Simulation summary

Calculations on interstitial O near the interface of amorphous SiO2 on amorphous InGaZnO4 (0.4 Å into the amorphous InGaZnO4 from interface 2, bonded to 1 O + 1 Si at charge +1, bonded to 1 Si + 1 Zn at charge -2) with r2SCAN meta-GGA (remark: one site in one model; one charge is only metastable; the glass itself may hold the carrier; the defect moves or rebonds away from this site; the same calculation in HSE06 missed its lab check) yield a Fermi level above the amorphous InGaZnO<sub>4</sub> VBM at which charge states +1 and 0 have equal formation energy of -0.10 eV.
Calculations on an O vacancy with added Se near the interface of amorphous Al2O3 on amorphous InGaZnO4 (0.6 Å into the amorphous Al2O3 from interface 1) with r2SCAN meta-GGA (remark: one site in one model; a metastable level in HSE06; the passivant doesn't stay bonded at the defect; includes a wider rearrangement of the stack; its depth differs with its charge; the same calculation in HSE06 missed its lab check) yield a Fermi level above the amorphous InGaZnO<sub>4</sub> VBM at which charge states +4 and +3 have equal formation energy of 1.18 eV.